First-principles data

According to PBEsol+U, a (100)-oriented surface of praseodymium rhodium silicide (PrRh₂Si₂) (I4/mmm) (4.0 Å thick film) has a WF of 4.12 eV.
According to DFT-r2SCAN, a (101)-oriented surface of hafnium copper phosphide (Hf₄CuP) (P4/mcc) (6.0 Å thick film) has a WF of 3.61 eV.
According to DFT-PBEsol, a (0001)-oriented surface of V-Au compound VAu₃ (P6₃/mmc) (9.2 Å thick film) (remark: not the ground state) has a WF of 4.86 eV.
According to DFT-PBEsol, a (0001)-oriented film of Nb-Co compound NbCo₃ (~14 Å thick, outermost Co replaced by Ir) has a WF of 5.40 eV.
At the SOGGA level, a (110)-oriented film of yttrium aluminum silicide (YAlSi) (roughly 7 angstroms thick, using the ordered phase's crystallographic axes, outermost aluminum atoms replaced by gallium) shows a WF of 3.91 eV.
According to DFT (LDA), a (001)-oriented surface of V-Cu-Ga compound V₂CuGa (P2₁/m) (8.3 Å thick film) has a WF of 5.23 eV.
At the DFT (LDA) level, a (11-20)-oriented surface of Hf₂CSi (P6₃/mmc) (4.9 Å thick film) shows a WF of 3.16 eV.
According to DFT-HSE06, a (110)-oriented surface of Ta-W-Cr compound Ta₄WCr (P4/mmm) (9.0 Å thick film) has a WF of 4.84 eV.